First-principles data

TiSi2(001) (Strukturbericht C54, clean surface), surface Ti atom (bonded to 2 H and 8 Si, and to C of the adsorbate; level with the adsorbate-free surface's top heavy atom) beside intact adsorbed Pt(MeCp)Me3, coverage 0.64 per nm² by PBEsol ΔSCF on r²SCAN+rVV10 geometries (remark: its lab check passed, but had no case like this; the thin slab distorts; the surface is metastable, as it has a lower form; partly dissociated, with a bond stretched by over 18%; its calibration, in a metal, may not carry over; at best metastable, as a reacted form is lower) -> binding energy Eb of the titanium 2p3/2 level with respect to the Fermi energy after calibration to one experimental line 453.99 eV